the product complex for the gas-phase protonolysis reaction Si(NH2)(OCH3)3 + NH3 → Si(NH2)2(OCH3)2 + CH3OH (multiplicity = 1) was studied in ωB97X-D3(BJ), where its separation of the hydrogen and oxygen atoms between which the reaction forms a bond equals 0.97 angstrom and its Mayer bond order (MBO) of the H–O bond created during the reaction equals 0.94.

Substitutional chlorine on the carbon site in 4H-silicon carbide (P63mc) (4H phase, +3 charge state, C_3v configuration) was studied in PBEsol at r2SCAN's lattice, where its mean Cl–Si distance (defect Cl to 4 Si neighbours) equals 2.296 angstrom.

Within r2SCAN, yttrium-doped c-SrTiO3 (Pm-3m) (Y on 12.5% of Sr sites, 2.1×10²¹ Y atoms per cm³) (periodically doped with neutral impurities, r2SCAN cell parameters from before doping) (remark: the same calculation in HSE06 missed its lab check; forms that distort the whole host were lower) is found to have a relative change in optical effective mass due to spin-orbit coupling for the undoped host with rigid bands at the same electron density of 0.0 %.

A C atom (in C6H14N; bonded to H, N and 2 C; one of 2 alike) of the adsorbed product of the step SiH3(NiPr2) → SiH3* + NiPr2* on bare Co(0001) surface (surface concentration Γ = 1.19 nm⁻²) was studied in RPBE ΔSCF on r2SCAN+rVV10 geometries (remark: not checked against measurements; the product may have lower forms), where its core-level C 1s binding-energy shift (relative to C bonded to H, N and 2 C in gaseous SiH3(NiPr2), after adding the adsorbate-free surface's work function) equals -1.30 eV.

Y/Mo co-substituted HfO2 (monoclinic, P21/c) with cation fractions of 12.5% and 6.25%, respectively (fully relaxed Hf26Y4Mo2O64 supercell, one special quasi-random structure) was studied in PBEsol (remark: not checked against measurements), where its energy relative to the polar o-phase (Pca2_1) equals -46.8 meV per formula unit.

Within HSE06 on r2SCAN geometries, an O atom (bonded to 2 In and 1 Ga at 1.85 to 2.22 Å) in non-crystalline In-Ga oxide of metal composition In:Ga = 3:1 (undefected host, quenched structure no. 5) (remark: such values missed their lab check; a learned potential made the glass) is found to have a nuclear quadrupole coupling constant C_Q of ¹⁷O of 5.91 MHz.

Within HSE06, substitutional molybdenum on the boron site in cubic boron arsenide (F-43m) (charge-neutral, 1 unpaired spin) (remark: rough, as its electronic state depends on the k-points) is found to have an on-site IFC of Mo (softest axis) of 23.1 eV/Å², an on-site force constant of Mo along the intermediate principal axis of 23.9 eV/Å² and a Mo self-force constant along the stiffest principal axis of 24.0 eV/Å².

A Cl atom (bonded to Si) of intact adsorbed SiMeCl3 on bare Mo(110) (coverage 0.89 per nm²) was studied in r2SCAN ΔSCF on r2SCAN+rVV10 geometries (remark: its lab check passed, but had no case like this; at best metastable, as a reacted form is lower; the hole is probably overscreened in this small cell; a charge-transfer final state, so the main line may lie higher), where its Cl 2p3/2 core-level binding energy (CLBE, Fermi-level reference, aligned to one measured peak) equals 200.92 eV.